Computed values

gas-phase reaction [ZnMeF]2 → 2 ZnMeF by r2SCAN-D4//PBE0-D3(BJ) (remark: not checked against measurements) → enthalpy change of dissociation at 298 K 113.9 kJ/mol
gas-phase reaction [ZrPh4]2 → 2 ZrPh4 by r2SCAN-D4//PBE0-D3(BJ) (remark: not checked against measurements) → enthalpy change of dissociation at 298 K 72.6 kJ/mol
gas-phase reaction Hf2Cl8 → 2 HfCl4 by rev-vdW-DF2//PBE0-D3(BJ) (remark: not checked against measurements) → ΔH_d at 298 K (dissociation) 20.8 kJ/mol
gas-phase reaction [Cd(NEtMe)2]2 → 2 Cd(NEtMe)2 by ωB97M-V//PBE0-D3(BJ) (remark: not checked against measurements) → enthalpy change of dissociation at 298 K 152.5 kJ/mol, Gibbs free energy change of the reaction at 298 K and 1 bar 90 kJ/mol, Gibbs free energy change of the reaction at 500 K and 1 bar 45 kJ/mol, Gibbs free energy change of the reaction at 700 K and 1 bar 2 kJ/mol